monoclinic ZrO₂, defect pair of a Ga-on-Zr substitution and a Ti-on-Zr substitution, charge 0, spin 1/2, about C1 symmetry, nucleus: O with 1 Ti at 2.08 Å and 3 Zr at 2.19 to 2.38 Å, 2.47 Å from the atom with the most spin by DD-PBE0 on HSE06 geometries (remark: a lower, rearranged state exists; the sign means little, as η is near 1) -> eQV_zz/h at the ¹⁷O nucleus -1.82 MHz
isolated Co adatom on Pt(111) covered with 0.25 ML of I by PBEsol (remark: the same calculation in r2SCAN+rVV10 missed its lab check on metal adatoms; the added element's arrangement is assumed; one such structure, met by chance) -> free-atom-referenced adsorption energy once the atom has entered or restructured the surface -5.076 eV
the aqueous conversion of [Sn(C2H3O2)2(OH)2(H2O)2] (octahedral, singlet, ligand bound by 2 carboxyl O) to [Sn(C2H3O2)2(OH)2(H2O)] (octahedral, singlet, ligand bound by 3 carboxyl O), balanced by liquid water; ligand, in any protonation state: acetate by r2SCAN-D4/SMD//B3LYP-D4 with no outer waters (remark: not checked against measurements) -> ΔG° at 25 °C -1.5 kJ mol⁻¹
amorphous SiO₂ surface with 4.1 OH groups per nm², band of the O-H stretch of weakly hydrogen-bonded OH bonded to Si (one mode per cell) at the reacting site before the step O-H* + O-MoCl4* → (O)2MoCl3* + HCl (earlier: MoCl5 binds at O-H and loses Cl as HCl), 1.5 nm² cell by r2SCAN+rVV10 (remark: one small patch, and a learned potential made the glass) -> average interatomic distance in the bonds that stretch 0.964 Å, bond-parallel Cartesian force constant k_∥ between the two bonded atoms 47.9 eV/Å², H-bond length d(H···Cl) 2.46 Å